DFT results

Formula & Symmetry & Method & Theoretical band gap [eV] \\
\hline
Ba2 La1 O7 Ti2 & I4/mmm & HSE & 0.00 \\